Simulation summary

rev-vdW-DF2 predicts that the band of the O-H stretch of OH bonded to Si (one mode per cell) at the reacting site before the step O-MoOCl3* + NH3 → O-MoOCl2(NH2)* + HCl (earlier: MoOCl4 binds at O-H and loses Cl as HCl) on hydroxylated (101) face of α-cristobalite SiO2 with 4.9 OH nm⁻² present as single silanols (cell covering 1.6 square nanometres) has an avg. bond length (stretching bonds) of 0.973 Å.